crystal & system & method & remark & normal stress (at 24% strain) [GPa] \\
\hline
Pb substituting for Cu at the Σ5 (310)[001] symmetric tilt grain boundary in fcc Cu & one Pb atom per 0.20 nm² of boundary, pulled along its normal at 0 K with the lateral lattice held, 40-site bicrystal 3.6 Å across at its narrowest with boundaries 12 Å apart, strain counted from the clean bicrystal's length, tension positive & PBEsol & not fully relaxed & 9.3 \\